{"formula": "β-Si3N4(0001) with 6.0 NH2 and 6.0 NH per nm²", "case": "band of the bend of NH bonded to two Si (mixed with the Si-N stretch of NH2 bonded to Si; the 3rd highest in wavenumber of 3 such; one mode per cell) at the reacting site after the step N-H* + SiMe2(NMe2)2 → N-SiMe2(NMe2)* + HNMe2, 1.5 nm² cell", "xc": "GGA-PBEsol", "remark": "such values missed their lab check in r2SCAN+rVV10; the product may have lower forms", "harmonic wavenumber [1/cm]": 906}
{"formula": "amorphous SiO2 surface with 4.1 OH groups per nm²", "case": "band of the Si-O stretch of OH bonded to Si (mixed with the motion of the slab's own bonds; symmetric Si-O stretch of OH bonded to Si; the lower in wavenumber of 2 such; one mode per cell) at the reacting site after the step O-H* + SiMe3Cl → O-SiMe3* + HCl, supercell cross-section 1.5 nm²", "xc": "r²SCAN+rVV10", "remark": "such values missed their lab check in r2SCAN+rVV10; one small patch, and a learned potential made the glass; the product may have lower forms", "harmonic wavenumber [1/cm]": 945}
{"formula": "bixbyite diindium trioxide", "sg": "Ia-3, No. 206", "case": "H-C pair (H_i–C_O), charge +1, C1 symmetry, local vibrational mode: the 4th highest of 6, mainly a stretch of O-C", "xc": "r²SCAN", "remark": "its lab check passed, but had no case like this", "harmonic wavenumber [1/cm]": 816, "ω_harm (¹²C → ¹³C at the defect's C) [1/cm]": 801, "harmonic LVM frequency with one ¹⁶O located 1.49 Å from the defect C replaced by ¹⁸O [1/cm]": 794}
{"formula": "elemental silicon", "case": "O-N pair (O_i–N_Si), charge 0, C1 symmetry, local vibrational mode: the 2nd highest of 4", "xc": "r²SCAN", "harmonic wavenumber [1/cm]": 760, "harmonic frequency calculated in the 64-atom host supercell with one k-point [1/cm]": 751, "localised-mode wavenumber in the harmonic approximation for ¹⁵N rather than ¹⁴N on the defect's N site [1/cm]": 740}
{"formula": "gaseous InF2I", "case": "name: difluoroiodoindium", "xc": "ωB97X-D3(BJ)", "ω_harm (mode 1 of 6, numbered by increasing wavenumber) [1/cm]": 84, "ω_harm (mode 2 of 6, numbered by increasing wavenumber) [1/cm]": 121, "ω_harm (mode 3 of 6, numbered by increasing wavenumber) [1/cm]": 139, "ω_harm (mode 4 of 6, numbered by increasing wavenumber) [1/cm]": 238, "ω_harm (mode 5 of 6, numbered by increasing wavenumber) [1/cm]": 616, "ω_harm (mode 6 of 6, numbered by increasing wavenumber) [1/cm]": 620}
{"formula": "monoclinic HfO2", "sg": "P21/c", "case": "Si on Hf's site next to Sn on Hf's site, charge +1, C1 symmetry, local vibrational mode: the highest of 3, mainly a stretch of O-Si", "xc": "r²SCAN", "remark": "its lab check passed, but had no case like this", "harmonic wavenumber [1/cm]": 916, "harmonic LVM frequency ω with ³⁰Si instead of ²⁸Si as the defect Si atom [1/cm]": 907}
{"formula": "clean Si0.5Ge0.5(001)-2×1", "case": "gain peak (mostly the Si-H stretch of SiH bonded to two Ge and Si) in the infrared difference spectrum (after less before, reacting groups only, field normal to the surface, 20 cm-1 line width) of the step SiH4(g) → SiH3* + H* (at the two atoms of one dimer (bare Si and bare Si)), 2.5 nm² cell", "xc": "r²SCAN+rVV10", "remark": "the product may have lower forms", "harmonic wavenumber [1/cm]": 2154}
{"formula": "hydroxylated monoclinic ZrO2(-111), with 4.5 bridging OH per nm²", "case": "band of the bend of OH bonded to two Zr (the lower in wavenumber of 2 such; 3 modes per cell), 1.3 nm² cell", "xc": "r²SCAN+rVV10", "remark": "such values missed their lab check in r2SCAN+rVV10", "intensity-weighted mean harmonic frequency [1/cm]": 713, "ν̃_harm with H replaced by ²H [1/cm]": 527}